Computed values

| Formula | Symmetry | Functional | Remark | Computed band gap [eV] | expt. |
|---|---|---|---|---|---|
| In<sub>4</sub>Sb<sub>2</sub>S<sub>9</sub> | P-3c1 | hybrid DFT (HSE06) | - | 1.46 | - |
| La<sub>8</sub>CoNi<sub>2</sub>Rh intermetallic | P2/m | DFT (r2SCAN) | - | 0.00 | - |
| LaScGa<sub>4</sub> intermetallic | P6/mmm | DFT (r2SCAN) | - | 0.00 | - |
| KNaTl<sub>2</sub>Cl<sub>8</sub> (potassium sodium thallium chloride) | I-4 | hybrid DFT (HSE06) | - | 3.46 | - |
| Zr<sub>6</sub>CrAs<sub>2</sub> (zirconium chromium arsenide) | P-62m | DFT (r2SCAN) | - | 0.00 | - |
| C7H7ClCuNO | P21/c | hybrid DFT (HSE06) | - | 2.43 | - |
| Tl<sub>2</sub>CdGeSe<sub>4</sub> | I-42m | r2SCAN+rVV10 | - | 0.92 | band gap 1.71 eV (tetragonal) |
| TbCuSi (terbium copper silicide) | P6<sub>3</sub>/mmc | hybrid DFT (HSE06) | 4f levels left out | 0.00 | - |